Computed values

compound & symmetry & system & method & remark & result \\
\hline
Cu2GeS3 & Imm2 & (100) facet, slab thickness = 7.5 Å & N12 & - & valence band maximum below the vacuum level 5.12 eV \\
NiAu4Cu3 & Pmmm & - & r2SCAN meta-GGA & - & DOS near EF (about ±0.4 eV) 0.451 states/eV per atom \\
Zr2NiGe2 & C2/m & Fe substituting for Ni, 1 in 6 & optB86b-vdW & - & DOS near EF (about ±0.4 eV) 0.565 states/eV per atom \\
PtNi2CuAl4 & P4mm & (110) facet, slab thickness = 10.3 Å & SG4 & - & work function Φ 4.71 eV \\
Pb2CdS3 & Cmcm & (001) surface, 8.7 Å film & HSE12 & - & theoretical Eg^dir 2.034 eV \\
AlB2-type YB2 & P6/mmm & Na substituting for Y, 1 in 8 & DFT (PBEsol) & - & reflectivity at 589 nm 41.62 %; real refractive index (589 nm) 2.006; imaginary refractive index (589 nm) 2.170; real refractive index (193 nm) 2.350; imaginary refractive index (193 nm) 1.468 \\
Ru4Ga & I4/m & - & r2SCAN meta-GGA & - & DOS near EF (about ±0.4 eV) 1.146 states/eV per atom \\
Mg3V2O8 & Cmce & Fe_Mg defect (site 2 of 2), on 1 of 6 sublattice sites & DD-RSH-CAM & - & theoretical ε(lowest unoccupied) − ε(highest occupied) 4.123 eV; net spin magnetic moment per cell 4 Bohr magnetons; maximum spin magnetic moment on a single atom 3.748 Bohr magnetons \\
La4Sn3PbO4 & I4mm & - & HISS & doubtful & DOS near EF (about ±0.4 eV) 0.182 states/eV per atom \\
BaSr5Sn2Te8 & Amm2 & - & DFT-LDA & doubtful: it includes the strain energy of another functional's geometry & ΔHf -1.42 eV per atom \\
Ba5CaO6 & C2/m & - & rigid-ion Morse (force field) & - & compression modulus 62 GPa \\
TiNb2 & I4/mmm & Hf_Ti defect, on 1 of 9 sublattice sites & DFT (PBEsol) & - & substitutional energy 0.09 eV \\